La4RuPt2 (Pbam) / r2SCAN / real part of the relative permittivity at 633 nm 1.6 / imaginary permittivity ε″ at 633 nm 17
ZrCu4Al8 (I4/mmm, tetragonal) / r2SCAN / real part of the relative permittivity at 633 nm -2.0 / imaginary permittivity ε″ at 633 nm 30
HfCuGa5 (P4/mmm, tetragonal) / r2SCAN / real part of the relative permittivity at 633 nm -11 / imaginary permittivity ε″ at 633 nm 28
Ba2PtZn6 (P-3m1, trigonal) / r2SCAN / real part of the relative permittivity at 633 nm -8.2 / imaginary permittivity ε″ at 633 nm 16
AcRu2B2 (Fddd, orthorhombic) / r2SCAN / real part of the relative permittivity at 633 nm 11 / imaginary permittivity ε″ at 633 nm 18
Y3Pt2CuIn3 (P-62m, hexagonal) / r2SCAN / real part of the relative permittivity at 633 nm -1.2 / imaginary permittivity ε″ at 633 nm 19
Pd6SnSb2 (P-62m, hexagonal) / r2SCAN / real part of the relative permittivity at 633 nm -5.8 / imaginary permittivity ε″ at 633 nm 18
Sc6C2AsSe3 (C2/m, monoclinic) / r2SCAN / real part of the relative permittivity at 633 nm 15 / imaginary permittivity ε″ at 633 nm 8.0
Ba3Ag2In4 (C2/m, monoclinic) / r2SCAN / real part of the relative permittivity at 633 nm -5.9 / imaginary permittivity ε″ at 633 nm 18
ScFe6Ge6 (P6/mmm, hexagonal) / r2SCAN / real part of the relative permittivity at 633 nm 5.5 / imaginary permittivity ε″ at 633 nm 24
BaAuZn2Ga (I4mm, tetragonal) / r2SCAN / real part of the relative permittivity at 633 nm -7.6 / imaginary permittivity ε″ at 633 nm 28
MgNiIr2 (C2/m) / r2SCAN / real part of the relative permittivity at 633 nm -8.8 / imaginary permittivity ε″ at 633 nm 22